Task: estimate the PBE+D3(BJ) result for a neutral vacancy on the silicon sublattice in orthorhombic ordered Li2MgSi0.5Sn0.5 (No. 35) (pure-element reservoirs, 32-atom supercell) (remark: doubtful: it includes the strain energy of another functional's geometry).
Answer: formation energy 1.79 eV

Q: What does AM05 give for a neutral vacancy on the niobium sublattice in AlB2-type niobium diboride (24-atom supercell, Nb-rich conditions) (remark: doubtful: it includes the strain energy of another functional's geometry)?
A: The formation energy is 2.67 eV.

Q: What does PET-MAD-S 1.6 (machine-learned potential) give for a neutral S-on-W antisite (next to 3 S and 3 Se) in Nb2W2S5Se3 (P3m1) (36-atom cell, from the pure elements) (remark: doubtful: it includes the strain energy of another functional's geometry)?
A: The formation energy is 5.73 eV.

Q: What does r²SCAN give for a neutral vacancy on the tellurium sublattice (next to 3 Cd and 1 Zn) in trigonal ordered Cd0.5Zn0.5Te (No. 156) (pure-element reservoirs, 36-atom supercell) (remark: doubtful)?
A: The formation energy is 2.33 eV.

Task: estimate the revTPSS result for a neutral W vacancy in WMoCSi (P3m1) (36-atom cell, from the pure elements) (remark: doubtful: it includes the strain energy of another functional's geometry).
Answer: formation energy 3.49 eV

Q: What does PBEsol give for a neutral lithium interstitial in trigonal ordered In0.5Al0.5N (No. 156) (+1.5% biaxial strain in the (0001) plane of the ordered structure, 36-atom supercell, referenced to the pure elements) (remark: doubtful: it includes the strain energy of another functional's geometry)?
A: The formation energy is 0.70 eV.

Task: estimate the LDA result for a neutral O vacancy (4-fold site) in hexagonal La2O3 (P-3m1) (under +1.5% of biaxial strain in the (0001) plane, 30-atom cell, La-rich) (remark: doubtful: it includes the strain energy of another functional's geometry).
Answer: formation energy 0.90 eV

Task: estimate the PBE+D3(BJ) result for a neutral indium antisite on the gallium site (site 2 of 3) in rhombohedral ordered In0.5Ga1.5O3 (No. 146) (pure-element reservoirs, 40-atom supercell) (remark: doubtful: it includes the strain energy of another functional's geometry).
Answer: formation energy 1.14 eV

Q: What does PBEsol give for a neutral vacancy on the carbon sublattice in trigonal HfWC (No. 156) (pure-element reservoirs, 27-atom supercell)?
A: The formation energy is 2.70 eV.

Task: estimate the PBE+D3(BJ) result for a neutral vacancy on the cadmium sublattice in trigonal ordered Cd0.25Zn0.75S0.5Se0.5 (No. 156) (pure-element reservoirs, 32-atom supercell) (remark: doubtful: it includes the strain energy of another functional's geometry).
Answer: formation energy 2.16 eV

Task: estimate the PBE result for a neutral vacancy on the oxygen sublattice (site 6 of 6) in orthorhombic Hf3NbO8 (No. 25) (pure-element reservoirs, 24-atom supercell).
Answer: formation energy 6.01 eV

Task: estimate the SevenNet-0 (machine-learned potential) result for neutral interstitial nitrogen in titanium mononitride (TiN) (32-atom supercell, N-rich conditions).
Answer: formation energy 2.94 eV

Q: What does r²SCAN give for a neutral Sr interstitial in Ba2SrSi6 (P-1) (36-atom cell, from the pure elements)?
A: The formation energy is 3.98 eV.

Q: What does MACE-MPA-0 (machine-learned potential) give for a neutral In vacancy (site 1 of 2) in bixbyite In2O3 (Ia-3) (40-atom cell, In-rich)?
A: The formation energy is 7.61 eV.

Q: What does SevenNet-l3i5 (machine-learned potential) give for a neutral vacancy on the germanium sublattice (site 5 of 8) in monoclinic ordered Sn0.0625Si0.4375Ge0.5 (No. 6) (pure-element reservoirs, 32-atom supercell)?
A: The formation energy is 1.92 eV.

Q: What does PBEsol give for a neutral vacancy on the gold sublattice (site 3 of 3) in rhombohedral Au5CuSn6 (No. 148) (pure-element reservoirs, 24-atom supercell)?
A: The formation energy is 0.66 eV.

Q: What does MACE-MPA-0 (machine-learned potential) give for a neutral vacancy on the carbon sublattice (next to 3 Al and 3 Zr) in rhombohedral Al4Zr2C5 (No. 166) (pure-element reservoirs, 44-atom supercell)?
A: The formation energy is 0.65 eV.

Task: estimate the MACE-MPA-0 (machine-learned potential) result for a neutral vacancy on the tantalum sublattice in hexagonal TaW2N3 (No. 187) (pure-element reservoirs, 24-atom supercell).
Answer: formation energy 0.97 eV

Task: estimate the PBE+D3(BJ) result for a neutral gallium antisite on the arsenic site in CuAu-I Ga0.5Al0.5As (pure-element reservoirs, 32-atom supercell) (remark: doubtful: it includes the strain energy of another functional's geometry).
Answer: formation energy 2.68 eV

Q: What does PBE give for a neutral vacancy on the silver sublattice in monoclinic AgCu2Sn (No. 11) (pure-element reservoirs, 32-atom supercell) (remark: doubtful: it includes the strain energy of another functional's geometry)?
A: The formation energy is 0.29 eV.

Q: What does PBEsol give for a neutral vacancy on the sulfur sublattice (next to 2 Hf and 1 Zr) in a sheet of ordered Hf0.5Zr0.5S2 (pure-element reservoirs, 36-atom supercell)?
A: The formation energy is 3.09 eV.

Task: estimate the PBEsol result for a neutral vacancy on the cobalt sublattice in tetragonal CoNiSi4 (No. 123) (pure-element reservoirs, 24-atom supercell).
Answer: formation energy 3.26 eV

Task: estimate the LDA result for a neutral vacancy on the silicon sublattice (site 2 of 2) in monoclinic Nb2Si3C5 (No. 8) (pure-element reservoirs, 30-atom supercell) (remark: doubtful: it includes the strain energy of another functional's geometry).
Answer: formation energy 2.15 eV

Task: estimate the PET-OMat-S+D3(BJ) (machine-learned potential) result for a neutral Se-on-S antisite in Hf3SSe5 (P3m1) (36-atom cell, from the pure elements).
Answer: formation energy 0.54 eV